Calculated properties

1. BaCuZn2 (space group R-3m), (11-20) surface, 6.4 Å film: PBEsol work function 3.0 eV
2. LaZn2GaGe (space group Imm2), (010) surface, 6.4 Å film: PBEsol work function 4.1 eV
3. Au2La(110) slab (space group Imma), 3.9 Å slab: r2SCAN work function 3.3 eV
4. PdNiCu (space group I4mm), (110) surface, 9.4 Å film: r2SCAN work function 4.7 eV
5. In4PAs2Sb(100) slab (space group I-42m), 15.4 Å slab: LDA (remark: doubtful) work function 4.6 eV
6. AuCd-type PtMo(110) slab, 7.0 Å slab: PBEsol work function 4.7 eV
7. Bi2S2Se, Br substituting for Se in a sheet, 1 in 7: LDA work function 5.0 eV
8. Sc2Ti2Sn2N (space group I4/mmm), (001) surface, 14.7 Å film: HSE06 work function 3.5 eV
9. NiIr2Ru3(11-20) slab (space group P3m1), 4.0 Å slab: PBEsol work function 4.7 eV
10. MnTa4(110) slab (space group I4/m), 15.3 Å slab: PBEsol work function 4.1 eV
11. SnVS4(110) slab (space group Imma), 7.4 Å slab: r²SCAN+rVV10 work function 5.8 eV
12. Ga4PdPtSc2, (010) surface slab, about 8 Å thick, orientation given in the ordered crystal's axes, with indium in place of the outermost gallium: PBEsol work function 4.3 eV
13. Ni4Rh3(101) slab (space group I4/mmm), 7.8 Å slab: r²SCAN+rVV10 work function 4.5 eV
14. BaCu2Si (space group P63/mmc), (10-10) surface, 7.2 Å film: HSE06 work function 2.5 eV
15. Sn2Pb2S3Se(10-10) slab (space group R-3m), 6.0 Å slab: PBEsol work function 4.3 eV
16. NiRu3Mo2(11-20) slab (space group P-6m2), 6.8 Å slab: PBEsol work function 4.3 eV
17. iron(11-20) slab (space group P6/mmm), 7.6 Å slab: r2SCAN (remark: doubtful) work function 4.9 eV; vs observed: Fe (phase not stated): work function 4.5 eV (value at 0 K)
18. FeMn2(001) slab (space group C2/c), 3.9 Å slab: r2SCAN work function 5.1 eV
19. GaPtBa(001) slab (space group P2_13), 10.2 Å slab: HSE06 work function 2.9 eV
20. SnY2C(11-20) slab (space group P6_3/mmc), 7.2 Å slab: r2SCAN work function 2.1 eV
21. In5P4Sb, (010) surface slab, approx. thickness: 11 Å, orientation: {110} (parent cubic basis), substitution: N for outermost P: PBEsol work function 4.5 eV
22. Ni2HfTe3(110) slab (space group C2/m), 11.2 Å slab: r2SCAN work function 4.7 eV
23. Sc3Pt2Al (space group Immm), (100) surface, 3.5 Å film: vdW-DF3-opt1 work function 3.2 eV
24. Pd2Au6Al, (100) film, about 14 Å thick (on the ordered crystal's own axes), with Pt for the outermost Au: PBEsol work function 5.2 eV
25. Ga2AgAu2Sc(11-20) slab (space group P-3m1), 4.4 Å slab: r2SCAN work function 4.4 eV
26. MoWTa4(110) slab (space group P4/mmm), 4.5 Å slab: HSE12s+SOC work function 4.7 eV
27. Pt2Mo(110) slab (space group Immm), 6.8 Å slab: HSE06 work function 5.2 eV
28. Ti8Nb (space group I4/mmm), (001) surface, 8.0 Å film: r²SCAN+SOC work function 4.0 eV
29. Ga4Te2SeS, neutral vacant Ga site (Va_Ga) (site 6 of 8) in a sheet, supercell of 32 atoms: PBEsol+D3 (remark: doubtful) work function 5.1 eV
30. CrMo4W4(110) slab (space group Fmmm), 8.0 Å slab: PBEsol work function 4.1 eV
31. RuCrMo2N4(11-20) slab (space group P3m1), 4.2 Å slab: PBEsol work function 4.3 eV
32. ScTiCu4Al2 (space group I41/amd), (110) surface, 4.3 Å film: HSE06 work function 3.9 eV